Calculated properties

When PH3/hydroxylated m-ZrO2(001), bridging OH density 7.5 nm⁻² (non-dissociative adsorption, θ = 0.93 nm⁻²) is calculated with ωB97M-V//r2SCAN+rVV10 (remark: not checked against measurements), the adsorption energy, negative when adsorption is favourable is -0.52 eV.
We ran RPBE//rev-vdW-DF2 on (CH3)3CNH2 adsorbed on Rh(111) precovered with 1.9 (EtCp) per nm² (1.57 nm² cell) (remark: the same calculation in rev-vdW-DF2 missed its lab check on clean surfaces) and found that its surface binding energy of the adsorbate, E_b (negative if bound) is -0.18 eV.